DFT results

crystal, case, theory, rise of the GeF (at 15.83 fs) [Å], rise of the GeF (at 33.5 fs) [Å], rise of the GeF (at 53.11 fs) [Å], rise of the GeF (at 76 fs) [Å], rise of the GeF (at 105.42 fs) [Å], rise of the GeF (at 134.84 fs) [Å]
"initially bare Ge(100), with buckled dimers (p(2×2)), then modified (added F: 3.1 per nm²)", "recoil ejection of GeF from the surface, kick along the outward normal to the group GeF as a whole, which has 3 Ge-Ge bonds to the surface and whose Ge lies 1.67 Å below the highest atom, 1.28 nm² cell at 0 K, one trajectory after a recoil of 5.666 eV", r²SCAN molecular dynamics, 0.53, 1.05, 1.53, 2.01, 2.55, 3.01